Calculations on SiZrO4 [Cmmm] (at 3 GPa) with rigid-ion Morse (force field) yield a relative enthalpy ΔH vs. the P-4m2 polymorph of -495.7 meV per atom.